Calculated properties

Al$_{2}$Ge$_{4}$O$_{11}$ in P$\bar{1}$ was studied in DFT (LDA) (remark: doubtful: it includes the strain energy of another functional's geometry), where its ΔH$_{f}$ equals -2.3 eV atom⁻¹.